According to optPBE-vdW, ZrSn3S6Te2 [P3m1] has a calculated bandgap energy of 0.00 eV.
According to PBEsol, TiGaB [P-6m2] (+0.5% biaxial strain in the (0001) plane) has a near-Fermi-level density of states (DOS, window half-width ≈ 0.2 eV) of 0.163 states/eV per atom, a ⟨vF⟩ of 3.184 10⁵ m/s, a total energy per atom referenced to zero strain of 0.840 meV atom⁻¹ and an average in-plane stress (σxx + σyy)/2 (tensile > 0) of 2.154 GPa.
According to LDA, wurtzite aluminium nitride has an ε∞ (isotropic average) of 4.463, a n_avg (long-wavelength limit, mean over directions) of 2.113 and a signed birefringence (nε − nω) of 0.051. Experiment gives it an electronic permittivity of 4.6 and a refractive index of 2.15 (infrared).
At the r2SCAN level, dititanium trisulfide [No. 12] (on the lattice of Sc2S3) shows a mean nearest-neighbour (NN) spacing of 2.466 Å and a mean distance between the titanium site and the 6 closest atoms of 2.566 Å.